trigonal BaCaAu2As2(11-20) in P-3m1, #164 (6.7 Å slab) was studied in r²SCAN (remark: doubtful: it includes the strain energy of another functional's geometry), where its surface energy γ equals 0.8 J m⁻².

Within MACE-MPA-0 (machine-learned potential), a Si-on-Al substitution (SiAl) in cubic RuCu3Al8 in Pm-3m, #221 (1 of 32 replaced) is found to have a substitution energy of 0.1 eV.

A Ca-on-Mg substitution (CaMg) in cubic MgAg2Zn in Fm-3m, #225 (1 of 8 replaced) was studied in MGGAC, where its electronic DOS in a window of about ±0.4 eV centered on the Fermi energy equals 0.274 states/eV per atom.

Within vdW-DF-C09, a neutral Cd vacancy in Rb2MgCdF6 in P4/mmm (40-atom cell) (remark: doubtful: the moment doesn't fit the electron count, so bands are partly filled on this k-mesh) is found to have a theoretical largest Eg near the Fermi energy of 5.037 eV and a theoretical HOMO-LUMO gap of 0.000 eV.

orthorhombic Li5NBr2 in Immm, #71 was studied in MACE-MPA-0 (machine-learned potential), where its E_f equals -1.1 eV per atom.

Within GGA-PBEsol, neutral Li at an interstitial site (Li_i) in monoclinic Tl2PbZrS4 in C2/c, #15 (supercell of 32 atoms) is found to have a theoretical largest Eg near the Fermi energy of 0.686 eV and a theoretical HOMO-LUMO gap of 0.000 eV.

tetragonal MgZr3Co2 in P4/mmm, #123 was studied in HSE06 (remark: doubtful: it includes the strain energy of another functional's geometry), where its E_f equals -0.2 eV per atom.

Within r²SCAN, a Zn-on-Pd substitution (ZnPd) (site 2 of 5) in tetragonal NbPd12Al3 in P4/mmm, #123 (Zn doping level: 8.33%) is found to have an electronic DOS in a window of about ±0.4 eV centered on the Fermi energy of 0.224 states/eV per atom.

Within r²SCAN, a neutral Ti antisite on the Zr site (TiZr) in rhombohedral Ti4Zr2C5 in R-3m, #166 (supercell of 33 atoms) is found to have an average nearest-neighbor outward relaxation at the defect site of -0.037 angstrom and a maximum host-atom displacement of 0.079 angstrom.

A S-on-O substitution (SO) (site 2 of 4) in triclinic Na4GeO4 in P-1, #2 (1 of 16 replaced) was studied in GGA-PBEsol, where its substitution energy equals 2.2 eV.

monoclinic NiSe4S2F2 in Cm, #8 was studied in HSE06 (remark: doubtful: it includes the strain energy of another functional's geometry), where its E_f equals -0.5 eV per atom.

Within HSE06, a neutral I antisite on the Tl site (ITl) in a sheet of LaTlI (24-atom supercell, elemental reference states) (remark: doubtful: it includes the strain energy of another functional's geometry) is found to have an energy of formation of 0.9 eV.

Within HSE06, a Cu-on-Mg substitution (CuMg) in hexagonal Mg3RhPd2Ga3 in P-62m, #189 (1 of 9 replaced) is found to have an electronic DOS in a window of about ±0.4 eV centered on the Fermi energy of 0.336 states/eV per atom.

A Hg-on-In substitution (HgIn) in tetragonal RhCu2In in P4/mmm, #123 (1 of 8 replaced) was studied in HSE06, where its substitution energy equals 0.8 eV.

Ni substituting for Co (site 3 of 3) in Co3Al4 in R3m (16.7% Ni) was studied in PBEsol+DMFT, where its largest long-lived d-shell local moment in the paramagnetic state equals 0.720 μ_B and its largest unscreened (instantaneous) d-shell local moment equals 1.557 μ_B.

A Sc-on-Ir substitution (ScIr) in rutile IrO2 (1 of 8 replaced) was studied in SevenNet-0 (machine-learned potential), where its substitution energy equals -6.8 eV.